Formula & Symmetry & System & Theory & Remark & Result \\
\hline
InAlP₂ (P-4m2) with a substitutional Zn concentration of 6.8×10²⁰/cm³ (6.25% of Al lattice sites) & - & ordered alloy, periodic dopants in charge state q = 0, undoped lattice parameters from r2SCAN, w/o SOC & TASK on r2SCAN geometries & not checked against measurements; the band edge that is followed isn't the host's outermost in this method & computed EC − EV of the undoped host 2.574 eV \\
monoclinic HfO2 & P21/c & Nb on Hf's site next to interstitial H, charge -1, spin 1/2, about C1 symmetry, nucleus: O with 2 Hf at 2.02 to 2.11 Å and 1 Nb at 2.08 Å, 2.08 Å from the atom with the most spin & r2SCAN on HSE06 geometries & - & electric quadrupole interaction constant eQV_zz/h of O-17 -1.12 MHz; integrated spin magnetization in the atom's Voronoi volume 0.039 electrons \\
amorphous InGaZnO₄ surface with 6.9 OH groups per nm² & - & band of the skeletal bend at Si bonded to Cl, two O and Si (mixed with the symmetric Si-Cl stretch of Cl bonded to Si; one mode per cell) at the reacting site after the step O-Si(SiCl3)Cl2* + H2O → O-Si(SiCl3)Cl(OH)* + HCl (earlier: Si2Cl6 binds at O-H and loses Cl as HCl; SiCl3 = trichlorosilyl), A_cell = 1.2 nm² & r2SCAN+rVV10 & such values missed their lab check in r2SCAN+rVV10; one small patch, and a learned potential made the glass; the product may have lower forms & harmonic frequency 415 1/cm; harmonic wavenumber with deuterium substituted for hydrogen 412 1/cm \\
SiCl(CH₃)(NH₂)₂ + NH₃ → SiCl(NH₂)₃ + CH₄ (gas-phase protonolysis) & - & - & transition-state theory with Eckart tunneling on r2SCAN-D4//ωB97X-D3(BJ) & the same calculation in ωB97M-V missed its lab check on rates & common logarithm of the high-pressure limiting rate coefficient in cm³ molecule⁻¹ s⁻¹ at 100 °C -34.5; common logarithm of the high-pressure limiting rate coefficient in cm³ molecule⁻¹ s⁻¹ at 200 °C -30.5; common logarithm of the high-pressure limiting rate coefficient in cm³ molecule⁻¹ s⁻¹ at 300 °C -27.8; common logarithm of the high-pressure limiting rate coefficient in cm³ molecule⁻¹ s⁻¹ at 400 °C -25.8 \\
amorphous mixed oxide of indium, gallium and zinc in the atomic proportions 1:3:2 & - & O atom (of a hydroxyl; neighbours Ga at 1.88 Å (which has 5 O), In at 2.59 Å (6 O); H at 0.968 Å; 0.97 Å from the defect) at interstitial H (charge +1; as a hydroxyl; nearest metals Ga at 2.4 Å, Zn at 2.6 Å, In at 3.0 Å, Ga at 3.1 Å and Zn at 3.3 Å) & LAK on r2SCAN geometries & such values missed their lab check; a learned potential made the glass; the sign means little, as η is near 1 & C_Q (e²qQ/h) of ¹⁷O 7.08 MHz; η (EFG) 0.95 \\
a-InGaO (In:Ga = 1:5) & - & O atom (bonded to 4 Ga at 1.95 to 2.11 Å), defect-free, melt-quenched sample 5 & r2SCAN with semicore states & such values missed their lab check; a learned potential made the glass & C_Q (e²qQ/h) of ¹⁷O 2.89 MHz \\
wurtzite gallium(III) nitride & - & complex formed by manganese substituting for gallium and germanium substituting for gallium, charge 0, spin 5/2, about C1 symmetry, nucleus: Ga with 4 N at 1.90 to 1.96 Å, 3.18 Å from the atom with the most spin & PBEsol on HSE06 geometries & the isotropic part lacks core polarization & A_iso(⁶⁹Ga) 12.4 MHz; dipolar hyperfine coupling T(⁶⁹Ga) (A∥ = A_iso + 2T) 0.62 MHz \\
Nb₄N₃ & I4/mmm, No. 139 & potassium diffusion by exchange with a vacancy, occupying the Nb lattice site, associated with a missing Nb atom & RPBE on r2SCAN geometries & not checked against measurements; activation energies built on it missed their lab check & migration barrier within the (001) plane 3.52 eV; upper bound on the migration barrier for three-dimensional diffusion 4.49 eV; maximum saddle-point energy of the dopant-moving jumps, with the lowest dopant–vacancy pair as zero 2.56 eV \\
non-crystalline LaAlO₃ & - & reaction Al-O + NH3 → Al-NH2 + H-O of one molecule with one Al-O bond, at one 1.78 Å bond picked for a low transition state and for a low product, with the attacked Al bonded to 4 O, and the leaving O to 3 Al and 1 La at angles of 91°, 92° and 175° to the bond & PBE0-D3(BJ) on r2SCAN+rVV10 geometries & the same calculation in r2SCAN+rVV10 missed its lab check on reaction energies; a learned potential made the glass; other bonds change too; the search is unsure in glasses with a metal & energy of the product minus that of the free molecule plus the empty glass -0.27 eV \\
clean Cu(111) + 1.5 H/nm² & - & recoil ejection of Cu from the surface, Cu given momentum along the outward surface normal, 9 Cu-Cu and 1 Cu-H bonds to the rest of the surface, Δz = 0.96 Å below the highest atom, 0.66 nm² cell, 0 K & r2SCAN molecular dynamics & not checked against measurements & residual outward E_trans of escaped CuH (est., E_recoil = 4.851 eV) 0.13 eV; residual outward E_trans of escaped CuH (est., E_recoil = 7.049 eV) 2.34 eV \\
beta-Ga2O3 & C2/m & Mg on Ga's site next to Zn on Ga's site, charge -1, spin 1/2, on the Ga site with 4 O at a mean 1.84 Å and the Ga site with 6 O at a mean 2.00 Å, about C1 symmetry, nucleus: Ga with 6 O at 1.94 to 2.10 Å, 3.4 Å from the atom with the most spin & PBEsol on HSE06 geometries & - & nuclear quadrupole coupling constant (NQCC) of gallium-69 -12.6 MHz; integrated spin magnetization in the atom's Voronoi volume -0.001 electrons \\
β-Si3N4(0001) with 6.0 NH2 and 6.0 NH per nm² & - & one impact of a neutral 25 eV Ar atom, incident along the normal, on a line that passes 1.55 Å from H 0.1 Å above the top and 0.40 Å from H 0.8 Å below the top, slab at 0 K & r2SCAN molecular dynamics & one trajectory, not a mean & largest kinetic energy acquired by a recoiling H atom of the target 1.32 eV \\
one Li atom on free-standing pristine monolayer 1H-WSe₂, at 2% biaxial tension & - & - & r2SCAN+rVV10 & this method missed its lab check & binding energy at the most stable site, relative to the free atom (positive = bound) 1.51 eV; transition-state energy for penetration relative to the free atom 1.17 eV; most favorable site energy measured from bulk lithium 0.11 eV; energy of the penetration transition state referenced to bulk Li 2.79 eV \\
WCl₅ + H₂O₂ → W(OOH)Cl₄ + HCl (gas-phase protonolysis) & - & - & r2SCAN-D4//ωB97X-D3(BJ) & the same calculation in ωB97M-V missed its lab check on transition metals' reaction enthalpies; strong spin-orbit coupling is left out & enthalpy change from reactants to products at 298 K -32.2 kJ/mol \\
interstitial O near the SiO₂/Si(111) interface & - & 0.7 Å into the Si from interface 1, bonded to 2 Si at charge 0, bonded to 2 Si at charge -2 & HISS & one site in one model; shallow levels aren't counted & stable charge q for EV ≤ EF ≤ EC of Si 0.00 e \\
WC & P-6m2 & dissolved Sn, rich limits set by the pure elements or spontaneous vacancies, ignoring other compounds & PBEsol on r2SCAN geometries & not checked against measurements & equilibrium activation energy for diffusion by the interstitial mechanism, relative to its most stable site (W-rich limit) 10.44 eV; equilibrium activation energy for diffusion by the interstitial mechanism, relative to its most stable site (C-rich limit) 10.94 eV \\